triclinic ordered Hf0.5Zr0.5O2 (P-1), chromium replacing zirconium (CrZr), an ordered alloy | G0W0@r2SCAN + r2SCAN relaxation energies (remark: less sure for a partly filled d or f shell; the host's gap may be too narrow; not converged with the cell's size; not checked against measurements) | E(+/2+) - E_VBM: 0.84 eV
zinc-blende BN, ruthenium replacing boron (RuB) | r2SCAN with HSE06 band edges (remark: less sure for a partly filled d or f shell; the host's gap may be too narrow) | E(0/+) - E_VBM: 3.53 eV | E_CBM - E(0/+): 2.26 eV | E(-/0) - E_VBM: 4.66 eV | E_CBM - E(-/0): 1.13 eV
m-HfO2, nitrogen replacing oxygen (NO), in its lowest form at each charge | DD-r2SCAN (remark: its two charges lie on unlike sites or axes; not checked against measurements) | E(-/2+) - E_VBM: 2.14 eV | shift per unit pressure of the (+2/-1) defect level measured from the valence band edge, E_T − E_V: 2 meV/GPa | d[E_C − ε(+2/-1)]/dP: 6 meV/GPa
wurtzite GaN (P63mc), Ga on N's site, net spin 2 μB at charge 0 and 1 μB at charge -1 | HISS (remark: this method missed its lab check) | E(-/0) - E_VBM: 3.05 eV | E_CBM - E(-/0): 1.01 eV
Sn adsorbed on free-standing single-layer 2H-MoTe2 | dielectric-dependent range-separated hybrid r2SCAN (remark: such values missed their lab check) | E(+/2+) - E_VBM: 0.12 eV | E_CBM - E(+/2+): 1.79 eV | vacuum-referenced (+2/+1) charge transition level: -5.28 eV | E(0/+) - E_VBM: 0.77 eV | E_CBM - E(0/+): 1.13 eV | vacuum-referenced (+1/0) charge transition level: -4.62 eV
alpha-CaF2, nitrogen replacing fluorine (NF) | r2SCAN with HSE06 band edges (remark: the host's gap may be too narrow) | E(+/2+) - E_VBM: 2.11 eV | E_CBM - E(+/2+): 7.33 eV | E(0/+) - E_VBM: 3.18 eV | E_CBM - E(0/+): 6.26 eV | E(-/0) - E_VBM: 5.67 eV | E_CBM - E(-/0): 3.77 eV
Ga_Sn in free-standing monolayer 1T-SnS2 | dielectric-dependent range-separated hybrid r2SCAN (remark: such values missed their lab check) | E(-/+) - E_VBM: 1.58 eV | E_CBM - E(-/+): 2.00 eV | vacuum-referenced (+1/-1) charge transition level: -6.45 eV
adatom of O on free-standing monolayer ZrNCl (β) | rev-vdW-DF2 (remark: one charge is never the lowest in HSE06 (negative U); such values missed their lab check) | E(2-/-) - E_VBM: 2.04 eV | E_CBM - E(2-/-): -0.13 eV | vacuum-referenced (-1/-2) charge transition level: -4.84 eV
cubic MgO (Fm-3m), gold replacing magnesium (AuMg), in its lowest form at each charge | HSE06 (remark: not checked against measurements) | E(-/0) - E_VBM: 3.40 eV | shift per unit pressure of the (0/-1) defect level measured from the valence band edge, E_T − E_V: 28 meV/GPa | d[E_C − ε(0/-1)]/dP: 36 meV/GPa
diamond cubic Si, manganese on a lattice site (MnSi), net spin 3 μB at charge 0 and 4 μB at charge -1 | DD-r2SCAN (remark: may be a broken-symmetry spin state) | E(-/0) - E_VBM: 0.64 eV | E_CBM - E(-/0): 0.51 eV; vs expt.: Si (Fd-3m): defect level below the conduction band 0.43 eV (for Mn, acceptor, 0/-, substitutional), defect level below the conduction band 0.43 eV (for Mn, acceptor, substitutional Mn)
single interstitial Li atom in a-Si4O5N2, mean over cells' lowest sites | r2SCAN+rVV10 on r2SCAN geometries (remark: not checked against measurements; a learned potential made the glass; charge or spin leaves the guest in some cells) | E(0/+) - E_VBM: 2.63 eV
Ga_Se point defect in suspended monolayer GaSe | r2SCAN+rVV10 + spin-orbit coupling (remark: such values missed their lab check) | E(-/0) - E_VBM: 1.29 eV | E_CBM - E(-/0): 1.28 eV | vacuum-referenced (0/-1) charge transition level: -4.77 eV